DFT results

Task: estimate the r2SCAN result for Fe1 Rh2 Se4 (P-1, No. 2).
Answer: net magnetic moment 0.00 μB/atom